Hg₂Zn₄TeSSe₄ in C2, [100], [010] shear strain component = +1.2% / HSE06 / theoretical VBM–CBM gap: 1.3 eV